Computed values

Formula  Space group  Case  Functional  Surface formation energy [J/m^2]
(112̄0) BaIrGa₂ surface  R3̄m, #166  thickness t = 4.3 Å  PBEsol  0.9